- β-Si3N4(0001) with 6.0 NH2 and 6.0 NH per nm², Cl atom (bonded to Al; accepting 2 H bonds from N) of intact adsorbed AlMe2Cl, coverage 0.67 per nm²: PBEsol ΔSCF on r2SCAN+rVV10 geometries (remark: its lab check passed, but had no case like this) core-level Cl 2p3/2 binding energy (from the vacuum level of the adsorbate-free surface, calibrated to one measured line) 202.62 eV
- gaseous CaCl2, name: calcium dichloride: ωB97M-V//ωB97X-D3(BJ) Ca 4s share of the extra electron's orbital in the relaxed anion 67 %, share of the extra electron's orbital in the relaxed anion that lies outside the free atoms' occupied shells 26 %, root-mean-square radius of the extra electron's orbital in the relaxed anion 2.8 Å
- a-InGaZnO4 model prepared by cooling at 3 K/ps, H atom (of a hydroxyl; nearest O at 0.984 and 1.74 Å; its O has Zn at 1.99 Å (which has 5 O), Zn at 2.00 Å (4 O), In at 2.24 Å (7 O)) at interstitial H (charge -1; as a hydroxyl; nearest metals Ga at 2.4 Å, Zn at 2.5 Å, Zn at 2.6 Å, In at 2.7 Å and In at 2.8 Å): DFT (r2SCAN) (remark: such values missed their lab check, which had only other elements; a learned potential made the glass; metals trap two of the electrons, and in HSE06 such forms are almost never as stable as charge +1; includes a lasting rearrangement of the glass) quadrupole coupling C_Q of ²H 0.226 MHz, field-gradient asymmetry η 0.03
- SiO2/Si(001), added P atom (bonded to 3 O at 1.61 to 1.65 Å; 3.1 Å into the amorphous SiO2 from the interface) at a Si dangling bond (backed by three O) with P in place of the Si (charge 0; 3.1 Å into the amorphous SiO2 from the interface) in a stack: r2SCAN ΔSCF on HSE06 geometries (remark: atoms' shifts narrowly missed their lab check; one small model of the interface) core-level P 2p3/2 binding energy (from the valence band maximum of Si, calibrated to one measured line) 133.05 eV